DFT results

[DD-PBE0 on HSE06 geometries] α-quartz germanium(IV) oxide in P3_121, yttrium–phosphorus complex (Y(Ge)–P(Ge)), charge +1, spin 1/2, about C1 symmetry, nucleus: Ge with 4 O at 1.71 to 1.77 Å, 4.04 Å from the atom with the most spin (remark: a lower, rearranged state exists): CQ(⁷³Ge) = 31.2 MHz, Voronoi atomic spin population ρ = 0.000 electrons